Computed values

compound	space group	experimental value	functional	result
TlSbF6	No. 12	-	DFT-PBEsol	density 3.648 g/cm³; mean distance to the nearest neighbour 2.015 Å; lattice constant a 11.34 Å; lattice constant b 6.597 Å; lattice constant c 6.553 Å; β of the conventional cell 125.2 °
chalcopyrite MgSiN2	-	MgSiN2 (Pna21): density 3140 kg/m³, or 3.14 g/cm³ (ceramic, 300 K)	DFT (r2SCAN)	density 3.167 g/cm³; mean distance to the nearest neighbour 1.835 Å; lattice constant a 4.588 Å; lattice constant c 8.013 Å; mean distance from the N site to its 2 nearest neighbours 1.750 Å